Simulation summary

LaTi7Ni4 intermetallic (I-4m2, no. 119), intermediate pair configuration; GGA-PBEsol; mean density of states in a window of roughly ±0.4 eV centred on EF 1.392 states/eV per atom; pair binding energy (negative = bound) -0.276 eV
Ru2B3 (ruthenium boride) (P63/mmc, no. 194), Ga atom occupying a B lattice site (Ga_B) (3-fold site), doped with 16.7% gallium; HSE; mean density of states in a window of roughly ±0.4 eV centred on EF 0.178 states/eV per atom
Hf5TiN5 (C2/m), neutral N vacancy (site 3 of 3), 33-atom cell; HSE; mean density of states in a window of roughly ±0.4 eV centred on EF 0.337 states/eV per atom
HfNb2Mo intermetallic (P4/mmm, no. 123), Cr atom occupying a Nb lattice site (Cr_Nb), sublattice concentration 1/16; vdW-DF3-opt2; mean density of states in a window of roughly ±0.4 eV centred on EF 1.169 states/eV per atom
MgCu5 (P6/mmm); HSE; mean density of states in a window of roughly ±0.4 eV centred on EF 0.265 states/eV per atom
RhZn7 intermetallic (Fm-3m, no. 225), neutral Rh-on-Zn antisite (Rh_Zn) (next to 12 Zn), 32-atom host supercell; HISS; mean density of states in a window of roughly ±0.4 eV centred on EF 0.289 states/eV per atom
CaMgIn intermetallic (Pnma, no. 62), neutral Mg monovacancy (V_Mg), 24-atom host supercell; HSE; mean density of states in a window of roughly ±0.4 eV centred on EF 0.508 states/eV per atom
Nb2Mn3Ge (niobium manganese germanide) (R-3m, no. 166), neutral Ge monovacancy (V_Ge), 24-atom host supercell; HSE; mean density of states in a window of roughly ±0.4 eV centred on EF 0.676 states/eV per atom; spin polarisation of the electronic states near the Fermi level 12.39 %; maximum site-projected spin moment 3.814 μB
La5Pd2Au intermetallic (I4/mcm, no. 140), neutral Au-on-La antisite (Au_La) (14-fold site), 32-atom host supercell; MS-B86bl; mean density of states in a window of roughly ±0.4 eV centred on EF 1.077 states/eV per atom
MgRu2Ge2 (magnesium ruthenium germanide) (P4/mbm, no. 127), Pt atom occupying a Ru lattice site (Pt_Ru), sublattice concentration 1/12; r2SCAN+rVV10; mean density of states in a window of roughly ±0.4 eV centred on EF 0.334 states/eV per atom
Sr2MgIn3Al4 intermetallic (P-4m2, no. 115); GGA-PBEsol; mean density of states in a window of roughly ±0.4 eV centred on EF 0.287 states/eV per atom
PtCu5 intermetallic (Cm, no. 8), neutral Cu monovacancy (V_Cu) (site 3 of 5), 36-atom host supercell; r²SCAN; mean density of states in a window of roughly ±0.4 eV centred on EF 0.369 states/eV per atom
WTi2Si2C5 (R3m, no. 160); HSE (remark: doubtful: the average over energy may be far from the value at the Fermi level itself, and can even change the other way); mean density of states in a window of roughly ±0.4 eV centred on EF 0.228 states/eV per atom
Ca10PbSb5 (calcium lead antimonide) (Amm2, no. 38), far configuration; r²SCAN; mean density of states in a window of roughly ±0.4 eV centred on EF 0.250 states/eV per atom; pair binding energy (negative = bound) 0.009 eV
CuSn2 intermetallic (Fm-3m, no. 225); mTASK (remark: doubtful); mean density of states in a window of roughly ±0.4 eV centred on EF 0.420 states/eV per atom
Mg2RuIn (P63/mmc), Sn substituting for In, 1 in 8; HSE; mean density of states in a window of roughly ±0.4 eV centred on EF 0.421 states/eV per atom